DFT results

proustite (Ag3AsS3), electron carriers / HSE06 with spin–orbit coupling / thermoelectric power (TEP) at 600 K with doping of 1e+18 per cubic centimetre: -621 μV K⁻¹ / thermoelectric power (TEP) at 600 K with doping of 1e+19 per cubic centimetre: -424 μV K⁻¹ / thermoelectric power (TEP) at 600 K with doping of 1e+20 per cubic centimetre: -236 μV K⁻¹ / thermoelectric power (TEP) at 600 K with doping of 1e+21 per cubic centimetre: -84 μV K⁻¹
OsAl2 (I4/mmm), electrons / HSE06 with spin–orbit coupling / thermoelectric power (TEP) at 600 K with doping of 1e+18 per cubic centimetre: -691 μV K⁻¹ / thermoelectric power (TEP) at 600 K with doping of 1e+19 per cubic centimetre: -494 μV K⁻¹ / thermoelectric power (TEP) at 600 K with doping of 1e+20 per cubic centimetre: -302 μV K⁻¹ / thermoelectric power (TEP) at 600 K with doping of 1e+21 per cubic centimetre: -141 μV K⁻¹
ZnGa3ON3 (P1), electrons / HSE06 with spin–orbit coupling / thermoelectric power (TEP) at 600 K with doping of 1e+18 per cubic centimetre: -385 μV K⁻¹ / thermoelectric power (TEP) at 600 K with doping of 1e+19 per cubic centimetre: -197 μV K⁻¹ / thermoelectric power (TEP) at 600 K with doping of 1e+20 per cubic centimetre: -63 μV K⁻¹
Ga2InN3 (Cc, monoclinic), electron carriers / HSE06 with spin–orbit coupling / thermoelectric power (TEP) at 600 K with doping of 1e+18 per cubic centimetre: -344 μV K⁻¹ / thermoelectric power (TEP) at 600 K with doping of 1e+19 per cubic centimetre: -162 μV K⁻¹ / thermoelectric power (TEP) at 600 K with doping of 1e+20 per cubic centimetre: -50 μV K⁻¹